compound  space group  functional  result
ScZrRuIn  P4mm  SCAN  ΔEf -0.68 eV atom⁻¹
LaMnPtGe2  I-4m2  GGA-PBEsol  mean atomic volume 18.7 Å^3/atom